| formula | space group | case | functional | remark | result |
|---|---|---|---|---|---|
| Mo3Si | No. 223 | silver dopant on a silicon site, rich limits from the elemental reference phases or the onset of spontaneous vacancy formation, neglecting secondary compound phases | PBEsol on r2SCAN geometries | not checked against measurements | solution energy of Ag under Mo-rich conditions, relative to bulk Ag 1.24 eV; solution energy of Ag under Si-rich conditions, relative to bulk Ag 2.72 eV |
| CoSi2 | No. 225 | iron dopant on a cobalt site, rich limits from the elemental reference phases or the onset of spontaneous vacancy formation, neglecting secondary compound phases | DFT (r2SCAN) | not checked against measurements | solution energy of Fe under Co-rich conditions, relative to bulk Fe 1.04 eV; solution energy of Fe under Si-rich conditions, relative to bulk Fe -0.19 eV |
| Ni2Al3 | No. 164 | S bound to the Ni vacancy, S neighboring 7 Al, incl. Ni vacancy formation, μ_S from H2S with H2 as product, μ_Ni from pure Ni | PBEsol on rescaled r2SCAN geometries | not checked against measurements | solution energy E_sol excluding zero-point energy 2.06 eV; solution energy E_sol with r²SCAN ZPE 1.97 eV |
| Ti2AlN | No. 194 | manganese dopant on a titanium site | DFT (r2SCAN) | not checked against measurements | dissolution energy of Mn with elemental bulk Mn and Ti as reference states 1.79 eV |
| NiSi2 | Fm-3m | C trapped at a vacancy of Si, C next to 4 Si, one Ni atom moved from its own site to a site of Si, including the vacancy's formation, C taken from CH4 with release of H2, removed Si referred to the pure element | PBEsol on rescaled r2SCAN geometries | not checked against measurements | solution energy E_sol excluding zero-point energy 4.53 eV; solution energy E_sol with r²SCAN ZPE 4.00 eV |
| MoSi2 | No. 139 | F bound to the Si vacancy, F coordinated by 1 Mo and 4 Si, vacancy formation energy included, F referenced to F2 gas and removed Si to elemental Si | r2SCAN+rVV10 on rescaled r2SCAN geometries | not checked against measurements; vacancy energies converge slowly with the cell's size in this crystal | solution energy E_sol excluding zero-point energy 0.54 eV; solution energy E_sol with r²SCAN ZPE 0.55 eV |
| HfAl2O5 with an amorphous structure | - | one H2 molecule, most favorable site in one cell, center to nearest glass atom 2.27 Å before insertion, shortest contact after insertion 2.03 Å for H–O | PBE0-D3(BJ) on r2SCAN+rVV10 geometries | not checked against measurements; a learned potential made the glass; for the intact gas, which may also react with the glass | E_sol (vs. free gas, < 0 if bound) 0.17 eV |
| TiAlN2 | No. 141 | Ar bound to the Al vacancy, Ar next to 6 N and 3 Ti and 5 Al, one Ti atom moved from its own site to a site of Al, including the vacancy's formation, Ar taken from Ar gas, removed Al referred to the pure element | RPBE on rescaled r2SCAN geometries | not checked against measurements | solution energy E_sol excluding zero-point energy 9.58 eV; solution energy E_sol with r²SCAN ZPE 9.64 eV |
| TaSi2 | No. 180 | bismuth dopant on a tantalum site, rich limits from the elemental reference phases or the onset of spontaneous vacancy formation, neglecting secondary compound phases | DFT (r2SCAN) | not checked against measurements | solution energy of Bi under Ta-rich conditions, relative to bulk Bi 7.23 eV; solution energy of Bi under Si-rich conditions, relative to bulk Bi 5.85 eV |
| TiSi | No. 62 | zinc dopant on a silicon site, rich limits from the elemental reference phases or the onset of spontaneous vacancy formation, neglecting secondary compound phases | RPBE on r2SCAN geometries | not checked against measurements | solution energy of Zn under Ti-rich conditions, relative to bulk Zn -0.36 eV; solution energy of Zn under Si-rich conditions, relative to bulk Zn 1.11 eV |
| VSi2 | No. 180 | Br bound to the V vacancy, Br coordination: 4 V + 8 Si, one Si shifted from Si site to V site, includes vacancy creation, Br source: HBr (H2 evolved), reference for removed V: pure element | DFT (r2SCAN) | not checked against measurements | solution energy E_sol excluding zero-point energy 7.92 eV; E_sol (with ZPE) 7.92 eV |
| TiSi2 | No. 63 | gold dopant on a titanium site | optB86b-vdW on r2SCAN geometries | not checked against measurements | dissolution energy of Au with elemental bulk Au and Ti as reference states 4.31 eV |
| ScAl | No. 221 | germanium dopant on an aluminum site, rich limits from the elemental reference phases or the onset of spontaneous vacancy formation, neglecting secondary compound phases | RPBE on r2SCAN geometries | not checked against measurements | solution energy of Ge under Sc-rich conditions, relative to bulk Ge -0.94 eV; solution energy of Ge under Al-rich conditions, relative to bulk Ge -0.08 eV |
| La_i in amorphous W2C | - | optimized from starting points in the largest free-volume pockets, avg. over sites | DFT (r2SCAN) | not checked against measurements; a learned potential made the glass | heat of solution relative to bulk La 2.35 eV |
| Ta2N | No. 162 | He bound to the N vacancy, the lowest of the inequivalent N sites, He coordinated by 3 Ta, vacancy formation included, He referenced to He gas, removed N to the pure element | PBEsol on rescaled r2SCAN geometries | not checked against measurements | solution energy E_sol excluding zero-point energy 6.89 eV; solution energy E_sol with r²SCAN ZPE 6.99 eV |
| Ta4N3 | I4/mmm | Ti on Ta's site, vacancy-ordered rock-salt structure, the lowest of the inequivalent sites | RPBE on r2SCAN geometries | not checked against measurements | dissolution energy of Ti with elemental bulk Ti and Ta as reference states -1.40 eV |
| Pd2Si | No. 189 | yttrium dopant on a silicon site, lowest-energy inequivalent site | optB86b-vdW on r2SCAN geometries | not checked against measurements | dissolution energy of Y with elemental bulk Y and Si as reference states 0.17 eV |
| Ge_i in amorphous Ta4N | - | optimized from starting points in the largest free-volume pockets, avg. over sites | DFT (r2SCAN) | not checked against measurements; a learned potential made the glass | heat of solution relative to bulk Ge -1.09 eV |
| Nb2N | P-31m | interstitial Cl, most stable site, Cl taken from Cl2 gas | PBEsol on rescaled r2SCAN geometries | not checked against measurements; the lowest interstitial has a host atom off its site, which may take a high barrier to reach; in the undisturbed crystal it would dissolve less, bind to vacancies more strongly and perhaps move faster | solution energy E_sol excluding zero-point energy 3.40 eV; solution energy E_sol with r²SCAN ZPE 3.45 eV |
| Zr2Al2O7 with an amorphous structure | - | one N2 molecule, most favorable site in one cell, center to nearest glass atom 2.51 Å before insertion, shortest contact after insertion 2.16 Å for N–Al | r2SCAN on r2SCAN+rVV10 geometries | not checked against measurements; a learned potential made the glass; for the intact gas, which may also react with the glass | E_sol (vs. free gas, < 0 if bound) 1.25 eV |
| Ti_i in amorphous Ru50Ti50 | - | optimized from starting points in the largest free-volume pockets, avg. over sites | RPBE on r2SCAN geometries | not checked against measurements; a learned potential made the glass | heat of solution relative to bulk Ti -0.45 eV; saddle-point energy of the lowest-barrier hop relative to bulk Ti 0.93 eV |
| HfN | Fm-3m | Os on Hf's site | RPBE on r2SCAN geometries | not checked against measurements | dissolution energy of Os with elemental bulk Os and Hf as reference states 5.15 eV |
| RuSi | No. 221 | antimony dopant on a ruthenium site | optB86b-vdW on r2SCAN geometries | not checked against measurements; may not be converged with the cell's size | dissolution energy of Sb with elemental bulk Sb and Ru as reference states 6.43 eV |
| Ti5Si3 | No. 193 | beryllium dopant on a silicon site, rich limits from the elemental reference phases or the onset of spontaneous vacancy formation, neglecting secondary compound phases | PBEsol on r2SCAN geometries | not checked against measurements | solution energy of Be under Ti-rich conditions, relative to bulk Be -0.09 eV; solution energy of Be under Si-rich conditions, relative to bulk Be 2.15 eV |